{"compound": "tetragonal cadmium diphosphide", "system": "temp. 600 K", "method": "r2SCAN", "median free path (heat carriers) [nm]": 150, "median speed (heat carriers) [km/s]": 2.3, "median lifetime (heat carriers) [ps]": 47}
{"compound": "TiP2S6", "space_group": "Fdd2", "system": "temp. 300 K", "method": "r2SCAN", "median free path (heat carriers) [nm]": 33, "median speed (heat carriers) [km/s]": 2.2, "median lifetime (heat carriers) [ps]": 16}